P42/mnm MgF2(110)/P63/mmc InGaO3(0001) heterojunction; r²SCAN+rVV10 with HSE06 band edges; valence-band offset (MgF2 minus InGaO3) -2.16 eV; conduction-band offset (MgF2 minus InGaO3) 4.18 eV
F-43m HoNiSb(110) on Cmcm Gd3NbO7(100); r²SCAN+rVV10 with HSE06 band edges (remark: 4f levels left out); valence-band offset (HoNiSb minus Gd3NbO7) 3.76 eV; conduction-band offset (HoNiSb minus Gd3NbO7) -0.0884 eV